DFT results

## RhSrO₂ in Cmcm
HSE06 results
sizes of the largest moments within atomic spheres (Rh): 0.29 μB

## PtRbO₂ in Cmcm
HSE06 results
sizes of the largest moments within atomic spheres (Pt): 0.33 μB
sizes of the largest moments within atomic spheres (O): 0.24 μB

## V₃Li₂SbO₈ in R3̄m
HSE06 results
sizes of the largest moments within atomic spheres (V): 1.53 μB

## MnEu₃O₆ in R3̄
HSE06 results
sizes of the largest moments within atomic spheres (Eu): 6.14 μB
sizes of the largest moments within atomic spheres (Mn): 2.95 μB